Calculated properties

Q: What does r2SCAN+rVV10 give for AlF3(01-12) (R-3c) on top of InSe(0001) (P-6m2)?
A: The work of separation per unit area is 0.19 J/m², the minimum interfacial distance is 3.00 Å and the potential step due to the interface dipole is 0.08 eV.